rhombohedral InGaTe2 [No. 166], neutral In_i, 28-atom host supercell, chemical potentials taken from the elemental phases
functional: PW91
remark: doubtful: it includes the strain energy of another functional's geometry
formation energy E_f: 2.64 eV

monoclinic Ga2NbSbO8 [No. 8], neutral Va_Ga (site 2 of 2), 36-atom host supercell, chemical potentials taken from the elemental phases
functional: optB88-vdW
remark: doubtful: it includes the strain energy of another functional's geometry
formation energy E_f: 8.83 eV

monoclinic InGaAl2N4 [No. 6], neutral Al_In, 32-atom host supercell, chemical potentials taken from the elemental phases
functional: MACE-MPA-0 (machine-learned potential)
formation energy E_f: -3.52 eV

Rh5Ga2As [Pbam], neutral Rh-on-Ga antisite, 32-atom cell, from the pure elements
functional: DFT (PBE)
remark: doubtful: it includes the strain energy of another functional's geometry
formation energy E_f: 2.52 eV

tetragonal germanium disulfide [No. 122], neutral Li_i, 30-atom cell, Ge-rich growth conditions
functional: PET-MAD-S 1.6+D3(BJ) (machine-learned potential)
formation energy E_f: -2.37 eV

WMoSe2Te2 [P3m1], neutral Te-on-W antisite, 24-atom cell, from the pure elements
functional: PET-OMat-S (machine-learned potential)
remark: doubtful: it includes the strain energy of another functional's geometry
formation energy E_f: 3.71 eV

6H-ZnS [P63mc], neutral Zn vacancy (site 3 of 3), 36-atom cell, Zn-rich
functional: SevenNet-0 (machine-learned potential)
formation energy E_f: 3.44 eV

W3MoS7Se [P3m1], neutral S vacancy (site 7 of 7), 48-atom cell, from the pure elements
functional: PET-OMat-S+D3(BJ) (machine-learned potential)
formation energy E_f: 3.54 eV

trigonal MgZn3O4 [No. 156], neutral Mg_Zn (site 1 of 6), 48-atom host supercell, chemical potentials taken from the elemental phases
functional: DFT (PBEsol)
formation energy E_f: -2.47 eV

WMo3Se6Te2 [P3m1], neutral Te vacancy (site 2 of 2), 36-atom cell, from the pure elements
functional: DFT (PBE)
remark: doubtful: it includes the strain energy of another functional's geometry
formation energy E_f: 1.53 eV

rutile germanium dioxide, neutral Va_O, 24-atom cell, O-rich growth conditions
functional: MACE-MPA-0 (machine-learned potential)
formation energy E_f: 4.46 eV

cubic Mg3Sn [No. 221], neutral Sn_Mg, 32-atom cell, Sn-rich growth conditions
functional: WC
remark: doubtful
formation energy E_f: -0.28 eV

rhombohedral SrCaBr4 [No. 166], neutral Va_Sr, 24-atom host supercell, chemical potentials taken from the elemental phases
functional: PET-OMat-S (machine-learned potential)
formation energy E_f: 7.87 eV

lonsdaleite (C) [P63/mmc], neutral C vacancy, 72-atom cell, from the pure elements
functional: SevenNet-l3i5 (machine-learned potential)
formation energy E_f: 5.35 eV
measured: C (graphite, P63/mmc): vacancy formation energy 7 eV (experimental estimate)

B20 CoGe [P213], neutral Co vacancy, 32-atom cell, Co-rich
functional: SevenNet-l3i5 (machine-learned potential)
formation energy E_f: 0.68 eV

orthorhombic CuHfTiSb3 [No. 25], neutral H_i, 24-atom host supercell, chemical potentials taken from the elemental phases
functional: DFT (PBEsol)
formation energy E_f: -0.59 eV

Zr2Co21B6 [Fm-3m], neutral Co vacancy (12-fold site), 29-atom cell, from the pure elements
functional: DFT (PBE)
formation energy E_f: 1.16 eV

trigonal In3PSb2 [No. 156], neutral In_Sb (site 1 of 2), 24-atom host supercell, chemical potentials taken from the elemental phases
functional: MACE-MPA-0 (machine-learned potential)
formation energy E_f: 0.94 eV

orthorhombic hafnium titanate [No. 18], neutral Va_O (next to 1 Hf and 2 Ti), 24-atom host supercell, chemical potentials taken from the elemental phases
functional: MACE-MPA-0 (machine-learned potential)
formation energy E_f: 5.45 eV

trigonal InGaN2 [No. 156], neutral Va_Ga (site 2 of 2), 32-atom host supercell, chemical potentials taken from the elemental phases
functional: DFT (PBE)
remark: doubtful: it includes the strain energy of another functional's geometry
formation energy E_f: 6.19 eV

orthorhombic In2AlNAs2 [No. 44], neutral H_i, 30-atom host supercell, chemical potentials taken from the elemental phases
functional: DFT (PBEsol)
formation energy E_f: -0.18 eV

YSc2InN4 [R3m], neutral Sc vacancy (site 1 of 2), 32-atom cell, from the pure elements
functional: MACE-MPA-0 (machine-learned potential)
formation energy E_f: 7.17 eV

monoclinic Sc4SnO8 [No. 12], neutral Va_O (next to 1 Sc and 2 Sn), 26-atom host supercell, chemical potentials taken from the elemental phases
functional: DFT (r2SCAN)
remark: doubtful: it includes the strain energy of another functional's geometry
formation energy E_f: 5.16 eV

hexagonal CdH2O2, neutral Va_H, 30-atom host supercell, chemical potentials taken from the elemental phases
functional: DFT (LDA)
remark: doubtful: it includes the strain energy of another functional's geometry
formation energy E_f: 3.09 eV